{"compound": "C16H20N2O6", "space_group": "#2", "method": "r2SCAN+rVV10 shifted to the HSE06 gap", "n_∞": 1.72, "electronic part of the relative permittivity (ε_el)": 2.97, "RI at 589 nm": 1.77, "birefringence in the long-wavelength limit": 0.386, "refractive-index anisotropy at 589 nm": 0.451, "Abbe number (ν_d)": 21}